DFT results

Formula	Symmetry	System	Theory	Conduction band minimum below the vacuum level [eV]	expt.
triclinic Sn3Se2S4	P-1	freestanding sheet, layer count 1	DFT-LDA	5.5	-
rhombohedral ordered Mg0.5Hg0.5S0.75Se0.25 (11-20)	R3m	d_slab = 10.5 Å	GGA-PBE	4.5	-
monoclinic hafnium oxide (0 1 0)	P2_1/c	d_slab = 7.7 Å	GGA-PBEsol	1.8	HfO2 (phase not stated): electron affinity = 2.7 eV
alpha-PbO2-type GeO2	Pbcn	(001) surface, 4.8 Å film	RPBE	4.6	-
α-platinum dioxide	P-3m1	freestanding sheet, layer count 1	rev-vdW-DF2	5.6	-
orthorhombic silver sulfide (0 1 0)	Cmcm	d_slab = 14.8 Å	r²SCAN	4.5	Ag2S (P21/c): electron affinity = 3.66 eV
trigonal PbSi2 (11-20)	P3m1	d_slab = 4.2 Å	RPBE	4.0	-
trigonal ordered Cd0.5Zn0.5Te (11-20)	P3m1	d_slab = 4.5 Å	GGA-PBE	3.2	-